Computed values

Compound & Space group & Theory & Remark & Result \\
\hline
LiTlFe2Cl8 & C2/m & r²SCAN+U+rVV10 & - & shortest Fe–Cl distance 2.19 angstrom; shortest Li–Cl distance 2.48 angstrom; shortest Tl–Cl distance 3.19 angstrom \\
PrYb₃S₆ & P2₁/m & r²SCAN+rVV10 & - & Pr 5d projected DOS at the Fermi level (states/eV per Pr atom) 0.030; Yb 5d projected DOS at the Fermi level (states/eV per Yb atom) 0.028; Yb 4f projected DOS at the Fermi level (states/eV per Yb atom) 1.30; S 3p projected DOS at the Fermi level (states/eV per S atom) 0.18 \\
Hg3PuSe2Cl6 & C2/m & r²SCAN+rVV10 & - & hole effective mass at 15° from the normal to the bc plane 0.98 m_0; hole effective mass along the b axis 2.9 m_0; effective hole mass along a direction tilted 15° from the c axis 3.3 m_0 \\
Hf₄GaC₂S & P-6m2 & r2SCAN & - & shortest Hf–C distance 2.27 angstrom; shortest Hf–S distance 2.65 angstrom; shortest Hf–Ga distance 2.93 angstrom \\
SrHoInCl₆ & P-31c & r²SCAN+rVV10 shifted to the HSE06 gap & 4f levels left out & optical absorption edge at 1 μm⁻¹ (direct transitions only) 4.64 eV; computed onset energy in excess of the band gap E_g 0.13 eV; optical absorption edge at 10 μm⁻¹ (direct transitions only) 4.86 eV; direct-transition absorption coefficient α(589 nm) 0.00 per μm; η_max of an ideal 0.5 μm thick solar cell (direct transitions only) 0.0 % \\
Sr₂LaMg & P4mm & r2SCAN & - & Mg quadrupolar coupling constant C_Q (absolute value) 1.58 MHz; highest Mg NQR frequency 0.474 MHz \\
La₅AuGa₄ & P4/mmm & r2SCAN & - & real relative permittivity (n² − k²) at 633 nm -6.3; ε_2 at 633 nm 22 \\
Cs₂ZnSiO₄ & Cmc2₁ & r²SCAN with spin–orbit coupling & - & hole-band spin splitting 3 meV; VB spin-splitting coefficient α 0.06 eV Å; spin-orbit-induced spin splitting in the conduction band 0.00 meV \\